## (001) S2Zr surface (P21/c), 12.4 Å thick film
DFT (PBEsol) results
surface energy per unit area: 0.92 J/m2

## (11-20) Ge2SbTa surface (R3m), 3.7 Å thick film
DFT (PBE) results
ionisation energy: 4.79 eV